Calculated properties

compound & symmetry & case & method & remark & result \\
\hline
gas-phase dissociation RuCpH⁺ → RuH + Cp⁺ & - & - & ωB97M-V//ωB97X-D3(BJ) & not checked against measurements; unsure, as CCSD(T) disagrees & dissociation energy at 0 K 4.96 eV \\
single Sn atom on suspended h-BN monolayer with a tetravacancy centred on one N whose 6 edge atoms are substituted by O & - & at the energy maximum along the penetration reaction coordinate & r2SCAN+rVV10 & - & normal distance to the central plane of the 2D layer 0.77 Å; Q$_{B}$(Sn) 0.15 e; Hirshfeld magnetic moment of Sn 0.09 Bohr magnetons; net spin moment 0 Bohr magnetons; d$_{min}$(Sn–O) 2.66 Å; d$_{min}$(Sn–B) 2.95 Å \\
monoclinic ZnGaInO$_{4}$ & P2/m & Os at the Ga position (Os$_\text{Ga}$), Ga and Zn ordered in rows, charge +3, spin 1, about Cs symmetry, nucleus: O with 1 Os at 1.89 Å and 3 In at 2.30 to 2.39 Å, 1.89 Å from the atom with the most spin & HSE06 & - & oxygen-17 hyperfine interaction tensor eigenvalue closest to zero 8.78 MHz; oxygen-17 hyperfine interaction tensor eigenvalue with the middle absolute value -13.0 MHz; largest-magnitude principal value of the ¹⁷O hyperfine tensor -14.8 MHz; core-polarization contribution to the ¹⁷O isotropic hyperfine coupling constant 11.2 MHz \\
surface reaction CH$_{3}$NHC_ads → CH$_{3}$NC_ads + H_ads on single-crystal W(110) & - & - & harmonic transition-state theory on r2SCAN+rVV10//rev-vdW-DF2 & the same calculation in rev-vdW-DF2 missed its lab check on barriers & base-10 logarithm of the forward reaction rate constant in s⁻¹ at 200 °C 3.6; base-10 logarithm of the forward reaction rate constant in s⁻¹ at 300 °C 5.4; base-10 logarithm of the forward reaction rate constant in s⁻¹ at 400 °C 6.7; log10 of the reverse rate coefficient in s⁻¹ per surface site at 300 °C, for unit coverages of the reacting species -3.5 \\
the reaction Ir(EtCp)(chd)* → Ir(cyclo[C(CHCH3)CHCHCHCH])(chd)* + H* on Ir(111) precovered with 7.4 O per nm² & - & 1.61 nm² cell, chd: 1,3-cyclohexadiene & RPBE//rev-vdW-DF2 & the barrier may be too high, as the path starts above the reactants' lowest state; it binds differently on the clean surface & E$_{TS}$(covered) − E$_{TS}$(clean), both relative to the gas phase 0.54 eV \\
diamond (C) & - & complex formed by a H interstitial and B on a lattice site (H$_\text{i}$–B$_\text{C}$), charge 0, C1 but nearly Cs symmetry, local vibrational mode: the 3rd highest of 3 & r2SCAN & - & fraction of the mode's kinetic energy localized on the defect's B atom 0.36; fraction of the mode's kinetic energy on a C atom 1.53 Å from the defect's B atom (larger fraction of 2 such atoms) 0.22; mode KE fraction on one C at 1.53 Å from defect B (lower of 2 values) 0.22; angle of the mode eigenvector to a ⟨110⟩ axis at the defect's boron atom 0 degrees \\
beta-SiC & - & Ni at the Si position (Ni$_\text{Si}$), -1 charge state with 3 unpaired e⁻ & r2SCAN & - & distance between Ni and its 4 nearest C neighbours 1.98 Å; Ni–C bond-stretching force constant (4 nearest C neighbours) 6.5 eV/Å² \\
the gas-phase ion-pair formation e⁻ + Si(OEt)2 → Si(OEt)⁺ + OEt⁻ + e⁻ & - & - & PBE0-D3(BJ)//ωB97X-D3(BJ) & not checked against measurements & thermochemical threshold E$_{th}$(0 K) 9.26 eV \\
atomic Cl adsorbed on Si-terminated ZrSi2(021) (axes c < a < b) & - & - & detailed balance with unit sticking on RPBE//rev-vdW-DF2 & the same calculation in rev-vdW-DF2 missed its lab check on binding energies & common logarithm of the desorption rate coefficient k$_{des}$ in s⁻¹ at 200 °C -21.7; common logarithm of the desorption rate coefficient k$_{des}$ in s⁻¹ at 300 °C -15.4; common logarithm of the desorption rate coefficient k$_{des}$ in s⁻¹ at 400 °C -11.0 \\
N at an asymmetric GB (Σ75, 52.2°, (3 $\bar{4}$ 0)/(2 $\bar{1}$1 10)) in NiAl (CsCl prototype) & - & lowest-lying configuration found, 3.25 solute atoms nm⁻² & r2SCAN + Landauer transport & this method missed its lab check on pure metals' clean boundaries; may depend on the cell's size; may not be converged & AR 1.00 fΩ m²; electron reflection coefficient R (mean), (3 $\bar{4}$ 0) side incidence 50.6 %; electron reflection coefficient R (mean), (2 $\bar{1}$1 10) side incidence 51.1 %; specific Landauer conductance (per unit area) 0.5065 ×10¹⁵ S/m² \\
Σ5 (310)[001] symmetric tilt grain boundary in bcc Ta & - & - & r2SCAN & - & nearest-neighbor Ta-Ta distance (shortest) 2.64 Å \\
β-Si3N4(0001) with 6.0 NH2 and 6.0 NH per nm² & - & reaction N-MoCl4* + NH3 → N-MoCl3(NH2)* + HCl (co-reactant's ligand exchange; following N-H* + MoCl5 → N-MoCl4* + HCl; the grafted Mo is bonded to one N of the surface; one surface proton has also moved), 1.50 nm² cell & rev-vdW-DF2//r2SCAN+rVV10 & not checked against measurements; other bonds change too & ΔE$_{rxn}$ from the separated reactants to the separated products 0.65 eV; pre-desorption reaction energy, from separated reactants to adsorbed products -0.01 eV; E$_{des}$ (product) 0.66 eV \\
α-Al$_{2}$O$_{3}$ & - & O vacancy (V$_\text{O}$), net magnetization 1 μB (q = -1), 0 μB (q = -2) & HISS & one charge is never the lowest (negative U) & configuration coordinate displacement ΔQ for the -1/-2 transition 2.13 amu^½ Å; largest atomic displacement between the -1 and -2 charge states 0.28 Å \\
cubic GaSb & F$\bar{4}$3m & (111) ISF, 2% biaxial compressive strain in the plane, periodic repeat of 50 Å & TASK on r2SCAN geometries & not checked against measurements & computed E$_{g}$ without the fault 0.987 eV \\
the product complex of the gas-phase abstraction InCl3 + SiH3 → InCl2 + SiH3Cl & - & doublet & ωB97X-D3(BJ) & - & In–Cl distance (bond broken in the reaction) 2.83 Å; Mayer bond order for the indium–chlorine bond that undergoes cleavage in the reaction 0.24; r(Si–Cl) for the bond made in the reaction 2.10 Å; Mayer bond order for the silicon–chlorine bond established in the course of the reaction 0.95 \\
wurtzite ZnO with 50% Mg on the cation sublattice & - & stress-free, Zn$_{24}$Mg$_{24}$O$_{48}$ SQS supercell, one configuration & r2SCAN & not checked against measurements & longitudinal acoustic velocity along c (open circuit) 7.08 km s⁻¹ \\
gas-phase electron-impact dissociative ionization MoFCl$_{4}$ + e⁻ → F⁺ + MoCl$_{4}$ + 2e⁻ & - & - & B2GP-PLYP-D3(BJ)//ωB97X-D3(BJ) & not checked against measurements & thermochemical threshold E$_{th}$(0 K) 20.75 eV \\
bare Cu(111) & - & reaction Mo(NtBu)2(NMe2)2 → Mo(NtBu)2(NMe2)* + NMe2* (Mo(NtBu)2(NMe2)2 = bis(tert-butylimido)bis(dimethylamido)molybdenum), 1.48 nm² cell, gas at 10 Pa & transition-state theory on rev-vdW-DF2//r2SCAN+rVV10 & this method missed its lab check on sticking probabilities & Arrhenius activation energy of the surface reaction starting from the adsorbed state at 250 °C 0.77 eV; log10 of the rate constant from the adsorbed state in s⁻¹ at 250 °C 6.4; decadic logarithm of the reverse reaction rate constant, k in s⁻¹, at 250 °C 1.2; log10(forward TOF / s⁻¹) at 250 °C, without the back reaction -0.8 \\
polar o-phase of ZrO$_{2}$ (Pca2₁) & - & biaxial strain -2% in the (111) film plane, domain-wall-free switching along the path that swaps polar and spacer layers & r2SCAN & not checked against measurements & activation barrier for ferroelectric switching 30.6 meV per formula unit; spontaneous polarisation along c, taken as half the switched charge 56.1 μC/cm² \\
interstitial O near the interface of amorphous SiO2 on amorphous InGaZnO4 & - & 0.4 Å into the amorphous InGaZnO4 from interface 2, bonded to 1 O + 1 Si at charge +1, bonded to 1 Si + 1 Zn at charge -2, Fermi level at the VBM of amorphous InGaZnO4, against O2 molecules & HISS & one site in one model; the defect moves or rebonds away from this site; not checked against measurements & defect formation energy in charge state 0 1.08 eV; defect formation energy in charge state -1 3.71 eV \\
cleavage of the B–O bond in the borosilicate glass model cluster B(OH)F–OSi(OH)$_{3}$ by aqueous HF in the presence of H$_{3}$O⁺ & - & 3 additional explicit water molecules, 1 M preassociated etchant, associative pathway & ωB97M-V/SMD//B3LYP-D4 & this method missed its lab check & relative electronic energy of the pre-reactive complex (separated reactants set to zero) -41.6 kJ mol⁻¹; electronic energy of the first transition state (B–F bond formation with hydrogen transfer) with respect to the isolated reactants -33.4 kJ mol⁻¹; first-intermediate (adduct) electronic energy relative to the free reactants -78.9 kJ mol⁻¹; electronic energy of the hydrogen-transfer transition state (TS2) referenced to the infinitely separated reactants -56.6 kJ mol⁻¹; ΔE$_{el}$(separated reactants → adduct IM2) -67.0 kJ mol⁻¹; electronic energy change from the isolated reactants to the product complex -84.6 kJ mol⁻¹ \\
SiO$_{2}$ on Si$_{0.5}$Ge$_{0.5}$(001) pseudomorphic to Si & - & Si dangling bond (backed by two Si and one Ge, a model of the Pb1 centre) near the interface, 1.0 Å into the Si0.5Ge0.5 from interface 1, total charge 0, reaction: Si• + H2 → Si-H + H & r2SCAN+rVV10 + transition-state theory with a kT/h prefactor & one path at one site in one model; the same calculation in HSE06 missed its lab check & order of magnitude, log10(k/s⁻¹), of the forward rate with zero-point vibrational energy correction at 125 °C -0.9; order of magnitude, log10(k/s⁻¹), of the forward rate with zero-point vibrational energy correction at 400 °C 5.0 \\
gas-phase reaction Al(CH3CH(CH3)O)(CH3)2 + SiH(NH2)3 → AlH(CH3)2 + Si(NH2)3(OCH(CH3)2) & - & second reactant: a molecular model of a hydride on nitride; surface modeled: silicon nitride & ωB97X-D3(BJ) & - & length of the reacting Al–O bond in the first reactant 1.70 Å; Al–O Mayer bond order in the first reactant (reacting bond) 1.14; Hirshfeld stockholder charge of the first reactant's aluminum atom 0.61 e; reacting Si-H bond distance in reactant 2 1.49 Å; Si–H Mayer bond order in the second reactant (reacting bond) 0.95; Hirshfeld (stockholder) charge of silicon in the second reactant 0.42 e \\
clean Mo(110) surface & - & reaction [C4H7O]* + MoCl5 → Cl* + [C4H7O]MoCl4* at a full inhibitor layer of butanal (bound by butanal → C4H7O* + ½ H2; 5.9 per nm²), less one molecule per cell,, 1.54 nm² supercell & r2SCAN+rVV10 & not checked against measurements; from a constrained structure, not a true saddle; the top may be a constrained point on the way into the layer & ΔE‡ relative to the separated reactants -1.39 eV \\
antiparallel PtSe$_{2}$ homobilayer with the stacking sequence AbC CbA & - & 8 GPa pressure applied perpendicular to the layers, first letter is the lowest site, anion sites in capitals & r2SCAN+rVV10 & not checked against measurements & energy (enthalpy) with respect to AbC AcB stacking 578.32 meV per unit cell; interlayer spacing d (between the facing atomic planes) 3.174 Å \\
wurtzite GaN & P63mc & interstitial F, charge 0, spin 1/2, about Cs symmetry, nucleus: Ga with 4 N at 1.96 to 1.97 Å, 2.63 Å from the atom with the most spin & r2SCAN on HSE06 geometries & this charge is never the stable one; the isotropic part lacks core polarization; in a test radical the isotropic part was over 25% off the all-electron value & isotropic hyperfine parameter a(⁶⁹Ga) -37.9 MHz; ⁶⁹Ga anisotropic hyperfine parameter b (A∥ = a + 2b) 0.91 MHz \\
aqueous ScF$_{2}$(H$_{2}$O)-OSc(OH)$_{2}$(H$_{2}$O) + HF + H$_{3}$O⁺ reaction (Sc–O cleavage, Sc$_{2}$O$_{3}$ cluster model) & - & 1 M pre-complexed etchant, +3 explicit H2O, new metal-ligand bond forms first & LC-ωPBE-D3(BJ)/SMD//B3LYP-D4 & this method missed its lab check; the metal has fewer neighbors than in many solids, so may react far more easily than its film; the metal may hold too few waters; ωB97M-V's barriers on metals are below measured ones; forms with a further bridge, which can be much lower, were left out & activation free energy at 25 °C (largest rise from the reactants or any earlier minimum) 43.7 kJ mol⁻¹; decadic logarithm of the Eyring–Polanyi rate per bond in s⁻¹ at 25 °C with the pre-formed etchant complex at 1 mol dm⁻³ 5.1 \\
a 2-atom Ni cluster on bare β-Mo2N(001) & - & lowest flat-lying form & PBEsol & - & minimum Ni-Ni interatomic distance in the cluster 2.32 Å; closest contact with a surface N atom 1.78 Å; net atomic charge summed over the cluster, Bader method -0.43 e; cluster net spin magnetic moment from Hirshfeld analysis 0.0 Bohr magnetons; E$_{adh}$, frozen free-cluster reference (positive = bound) 6.61 eV \\
isolated system of one neutral sodium atom and one neutral cobalt atom & - & lowest-energy electronic solution found, head-on encounter, energy as E$_{CM}$ & scalar-relativistic r2SCAN & not checked against measurements & classical turning point at 300 eV 0.617 Å; classical turning point at 1000 eV 0.4175 Å; classical turning point at 3000 eV 0.2737 Å \\
a single Mo adatom on Co(0001) with Ag in a quarter of its top layer & - & - & transition-state theory on r2SCAN+rVV10 with RPBE's prefactor & not checked against measurements; functionals disagree on its spin; the added element's arrangement is assumed; the prefactor is assumed, and may be tenfold off & per-path rate constant for adatom exchange with a surface atom at 25 °C 0.00080 s⁻¹; per-path rate constant for adatom exchange with a surface atom at 100 °C 1.3 s⁻¹; per-path rate constant for adatom exchange with a surface atom at 250 °C 5600 s⁻¹; per-path rate constant for adatom exchange with a surface atom at 400 °C 590000 s⁻¹ \\
clean TiN(100) surface & - & reaction [C6H5N]H* + Mo(NMe2)4 → [C6H5N]Mo(NMe2)3* + HNMe2 (Mo(NMe2)4 = tetrakis(dimethylamido)molybdenum) at a full inhibitor layer of aniline (bound by aniline → C6H6N* + ½ H2; 4.5 per nm²), less one molecule per cell,, 1.78 nm² supercell & rev-vdW-DF2//r2SCAN+rVV10 & not checked against measurements & ΔE‡ relative to the separated reactants 1.61 eV; activation barrier from the adsorbed state 2.29 eV; energy change of reaction from isolated reactants to adsorbed products 1.11 eV; ΔE$_{rxn}$ (separated reactants → separated products) 0.74 eV \\
the aqueous cleavage of the Si-Si bond of Si(OSiH3)2(SiH3)-SiH3 (a cluster model of silicon under its native oxide) by HF & - & 3 further explicit waters, etchant at 1 mol/L, associative path & PBE0-D3(BJ)/SMD//B3LYP-D4 & this method missed its lab check & Gibbs free energy of association of the separated reactants into the reactant complex at 25 °C 34.5 kJ mol⁻¹; G$_{rel}$ of the 1st TS (Si–F formation with 2-fold H transfer, 25 °C, separated reactants as reference) 53.7 kJ mol⁻¹; Gibbs free energy of the intermediate (adduct) relative to the separated reactants at 25 °C 52.3 kJ mol⁻¹; TS2 free energy relative to the sum of the isolated reactants (Si-Si breaking, transfer of 2 H, T = 25 °C) 83.8 kJ mol⁻¹; G$_{rel}$ of the product complex (25 °C, reference: infinitely separated reactants) -75.5 kJ mol⁻¹ \\